Simulation summary

| formula | symmetry | case | theory | remark | result |
|---|---|---|---|---|---|
| melt-quenched amorphous InGaZnO4 (quench rate 270 K/ps) | - | O atom (bonded to 1 Ga and 3 Zn at 1.90 to 2.16 Å), quenched structure 1, no defects | HSE06 on r2SCAN geometries | such values missed their lab check; a learned potential made the glass | ¹⁷O C_Q -4.57 MHz |
| Ta | Im-3m | H trapped at a vacancy, H next to 5 Ta | r2SCAN meta-GGA | - | d_min(H-Ta) 1.92 Å; H–vacancy distance (vacancy on the nearest ideal Ta site) 1.46 Å |
| clean (100) facet of the cubic polymorph of TaN (distorted structure) | - | Cl atom (bonded to Ta of the surface) of reacted SiMe3Cl (split into C3H9Si (on Ta) and Cl (on Ta)), adsorption density 0.65 nm⁻² | r2SCAN ΔSCF on r2SCAN+rVV10 geometries | not checked against measurements; the thin slab distorts; the surface is metastable, as it has a lower form; the slab is probably too thin, so it may be 0.4 eV off; other products may be lower | core-level Cl 2p3/2 binding-energy shift (relative to Cl bonded to Si in gaseous SiMe3Cl, after adding the adsorbate-free surface's work function) -3.57 eV; initial-state part of the Cl 2p3/2 shift (relative to Cl bonded to Si in gaseous SiMe3Cl, after adding the adsorbate-free surface's work function) -1.03 eV; final-state (screening) part of the Cl 2p3/2 shift (relative to Cl bonded to Si in gaseous SiMe3Cl, after adding the adsorbate-free surface's work function) -2.54 eV |
| Hf2Pd | Fd-3m, cubic | r²SCAN geometry | r2SCAN + spin-orbit coupling + Boltzmann transport with a constant relaxation time | the same calculation in r2SCAN missed its lab check on Hall coefficients for a constant mean free path; it has a gap, or nearly one, in some functional, so may be no metal | low-field Hall coefficient R0 at T = 295 K 8.64 ×10⁻¹⁰ m³/C |